With PET-OMat-S (machine-learned potential), we obtain for CaCd2Ga2N4 (calcium cadmium gallium nitride) (space group Cm, #8) a lowest optical phonon at the zone centre (negative if imaginary) of 67.47 cm⁻¹.
Calculations on IrNiSn4 intermetallic (space group P4/mmm, #123) with r²SCAN yield a lowest optical phonon at the zone centre (negative if imaginary) of 82.64 cm⁻¹.
Calculations on Co2FeSi (space group Fm-3m) with SevenNet-0 (machine-learned potential) yield a lowest optical phonon at the zone centre (negative if imaginary) of 168.8 cm⁻¹.
With rVV10, we obtain for GaTe (gallium telluride) (space group R-3m, #166) a lowest optical phonon at the zone centre (negative if imaginary) of 44.48 cm⁻¹.